First-principles data

| formula | system | theory | remark | result |
|---|---|---|---|---|
| bare Cu(111) | reaction [C2H3O2]* + HfCp2Me2 → Me* + [C2H3O2]Hf(C5H5)2Me* (HfCp2Me2 = bis(cyclopentadienyl)dimethylhafnium) at a full inhibitor layer of acetic acid (bound by AcOH → C2H3O2* + ½ H2; 6.7 per nm²), 1.48 nm² cell | r²SCAN+rVV10 | not checked against measurements; a product has no bond to the surface, and might desorb | reaction energy with the products still adsorbed, referenced to the separated reactants -0.77 eV |
| amorphous SiO2 with 4.1 OH per nm² | reaction O-[C3H9Si]* + TiBr4 → O-TiBr3* + [C3H9Si]Br at a full inhibitor layer of (dimethylamino)trimethylsilane (bound by SiMe3(NMe2) + H* → SiC3H9* + C2H7N; 2.8 per nm²), less one molecule per cell,, 1.45 nm² cell | r²SCAN+rVV10 | one patch of a glass that a learned potential made; the slab has a lower form | d_TS(Si–Br), reacting atoms 2.78 angstrom; d_TS(Ti–O), reacting atoms 2.07 angstrom; d_TS(Si–O), reacting atoms 2.18 angstrom; d_TS(Ti–Br), reacting atoms 2.51 angstrom |
| W(110) (clean surface) | reaction Mo(MeCp)(CO)2(NO) → O* + C8H7MoNO2* (Mo(MeCp)(CO)2(NO) = dicarbonyl(methylcyclopentadienyl)(nitrosyl)molybdenum) at a full inhibitor layer of aniline (bound by aniline → C6H6N* + ½ H2; 2.7 per nm²), less one molecule per cell,, 1.48 nm² cell, gas at 10 Pa | transition-state theory on optB88-vdW//r²SCAN+rVV10 | not checked against measurements; an upper limit; with estimated vibrations | base-10 logarithm of the reactive sticking coefficient, 250 °C 0.0 |
| a-HfO2 slab with 6.7 surface OH per nm² | reaction [C2H5O]* + Hf(MeCp)2Me(OMe) → Me* + [C2H5O]Hf(MeCp)2(OMe) (Hf(MeCp)2Me(OMe) = methoxo(methyl)bis(methylcyclopentadienyl)hafnium) at a full inhibitor layer of ethanol (bound by EtOH + OH* → C2H5O* + H2O; 5.9 per nm²), less one molecule per cell,, 1.19 nm² cell, gas at 10 Pa | transition-state theory on r²SCAN+rVV10 | not checked against measurements; from a constrained structure, not a true saddle; one patch of a glass that a learned potential made; with estimated vibrations | log10 of the net rate per site in s⁻¹ at 150 °C, ignoring competing reactions -26.9; log10 of the net rate per site in s⁻¹ at 250 °C, ignoring competing reactions -22.5; log10 of the net rate per site in s⁻¹ at 350 °C, ignoring competing reactions -19.6 |